RbLi₂BiBr₃Cl₃ (space group P1, #1) / GW (G0W0@r2SCAN) / calculated bandgap: 5.74 eV
CdZn₅SSe₅ (space group Cm, #8) / r2SCAN meta-GGA / static relative permittivity: 9.4
Cs₂SrH₄ (space group I4/mmm, #139) / PET-MAD-S 1.6+D3(BJ) (machine-learned potential) / atomic volume: 25.7 Å³/atom
barium aluminum tantalate (Ba₂AlTaO₆) (space group Fm-3m, #225) / r2SCAN+D3(BJ)-ATM / calculated bandgap: 4.15 eV
In₄BiSb₂Se (space group I-42m, #121), (100) biaxial strain, ε = +2% / PET-OMAD-S (machine-learned potential) / atomic volume: 35.2 Å³/atom
Ba2TaSnO6 (space group P4/mmm), -0.75% uniaxial strain along [110] / r2SCAN+SOC / atomic volume: 14.4 Å³/atom
TiIrCoAl (space group F-43m, #216), external pressure of 12 GPa / DFT (PBEsol) / net magnetic moment μ: 0.25 μ_B/atom
HfV₃S₃Se₅ (space group Pm, #6) / HISS / net magnetic moment μ: 0.29 μ_B/atom
W₂Mo₄CoRu₃ (space group Amm2, #38) / r2SCAN meta-GGA / atomic volume: 14.9 Å³/atom
Zr₂N (space group Pnnm, #58) / LAK / DOS within ~0.2 eV of EF: 0.424 states/eV per atom / ΔE (vs. P42/mnm phase): -0.01 meV per atom
NaAg₂InCl₆ (space group R3, #146) / vdW-DF3-opt2 / atomic volume: 23.9 Å³/atom
BaSrZnGe (space group Amm2, #38) / HSE06 hybrid DFT / formation enthalpy: -0.41 eV/atom